Simulation summary

* Fe1 S2 Tl1 (C2/m): r2SCAN, averaged at 300 K mean hole mass 1.86 mₑ
* Cd1 Pd2 Zn1 (P4/mmm): DFT-r2SCAN density 10.54 g/cm³, energy above competing phases -1 meV/atom, cohesive energy 3.22 eV/atom, states at Fermi level 0.22 per eV per atom
* NaCl-type tin arsenide: anisotropic Eliashberg theory in PBEsol superconducting temperature by anisotropic Eliashberg theory 0.7 K; vs lab value: superconducting temperature 3.65 K
* P4O7 (P1): DFT-HSE06 electronic permittivity 2.48, lowest optical vibration at Γ 54 cm⁻¹, highest vibration at Γ, with the longitudinal shift 1344 cm⁻¹
* OsRhAl2 (P4/mmm): DFT-r2SCAN net magnetic moment 0.0 μB/atom
* C1 Hf2 N1 (R$\bar{3}$m): linear response in r2SCAN electron-phonon coupling λ 0.46
* O7 Sc2 Ti2 (C2/m): DFT-r2SCAN calculated band gap 4.2 eV
* As1 I1 Se1 (P3m1): r2SCAN+rVV10 with independent particles and HSE06's gap electronic permittivity by independent particles 14.06, spread of the onset of absorption between polarisations 0.00 eV, absorption coefficient at 589 nm 25.11 per μm
* scheelite-type silver pertechnetate (I4$_{1}$/a): DFT-HSE06 calculated band gap 2.7 eV
* Br3 In5 Se5 (P3m1): r2SCAN+rVV10 density 5.26 g/cm³, energy above competing phases 27 meV/atom, cohesive energy 3.16 eV/atom
* C2 O8 Sb2 Sr1 (Aea2): a learned potential, on a structure that the potential relaxed and DFT didn't volume by a learned potential, on a structure that it relaxed and DFT didn't 12.90 Å³ per atom, formation energy by a learned potential, on a structure that it relaxed and DFT didn't -1.890 eV per atom, energy above rivals by a learned potential, on a structure that it relaxed and DFT didn't 11 meV per atom
* Tl-1212 (TlBa$_{2}$CaCu$_{2}$O$_{7}$): r2SCAN+rVV10 volume 14 Å³/atom